Calculated properties

## rhombohedral VMoF6 (R-3), neutral v_V, 32-atom cell, chemical potentials of the pure elements
r²SCAN+rVV10 results
formation energy: 5.42 eV

## tetragonal Sc3Ga3Al2N8 (P-4), neutral V_Al (site 1 of 2), 32-atom cell, chemical potentials of the pure elements
HSE06 hybrid DFT results
remark: doubtful: it includes the strain energy of another functional's geometry
formation energy: 9.82 eV

## Zr3TaSi2 (Fmm2), neutral Si vacancy, 36-atom cell, from the pure elements
DFT (PBEsol) results
formation energy: 4.01 eV

## rhombohedral Zr3N4 (R-3m), neutral V_N (4-fold site), 28-atom supercell, N-rich conditions
DFT (PBEsol) results
formation energy: 2.10 eV

## orthorhombic In4Ga3P6As (Imm2), neutral V_P (site 3 of 6), 28-atom cell, chemical potentials of the pure elements
MACE-MPA-0 (machine-learned potential) results
formation energy: 1.91 eV

## monoclinic MgZn7O8 (Cm), neutral V_Zn (site 1 of 7), 32-atom cell, chemical potentials of the pure elements
HSE06 hybrid DFT results
remark: doubtful: it includes the strain energy of another functional's geometry
formation energy: 6.80 eV

## hexagonal Sc3C2Sb (P6_3/mmc), neutral V_Sb, 36-atom cell, chemical potentials of the pure elements
r²SCAN+rVV10 results
formation energy: 1.27 eV

## Ba2PdAu3Ga4 (P-4m2), neutral Pd-on-Ga antisite (site 1 of 3), 30-atom cell, from the pure elements
r2SCAN meta-GGA results
formation energy: 0.18 eV

## tetragonal MgYSn2 (I-42m), neutral Mg_i, 32-atom cell, chemical potentials of the pure elements
DFT-LDA results
remark: doubtful: it includes the strain energy of another functional's geometry
formation energy: 0.74 eV

## hexagonal Li3As (P6_3/mmc), neutral Li_i, 24-atom supercell, As-rich conditions
rev-vdW-DF2 results
remark: doubtful: it includes the strain energy of another functional's geometry
formation energy: 1.79 eV

## monoclinic CaAsN (P2_1/m), neutral V_N, 48-atom cell, chemical potentials of the pure elements
HSE06 hybrid DFT results
remark: doubtful: the cell isn't fully relaxed
formation energy: 0.45 eV

## LaY2ScP4 (P2/m), neutral Sc interstitial, 32-atom cell, from the pure elements
AM05 results
remark: doubtful: it includes the strain energy of another functional's geometry
formation energy: 1.23 eV